{"compound": "Sc₃GeTe₂", "space_group": "Immm, No. 71", "system": "(150) surface", "method": "r2SCAN+rVV10", "γ_surf [J/m²]": 0.8}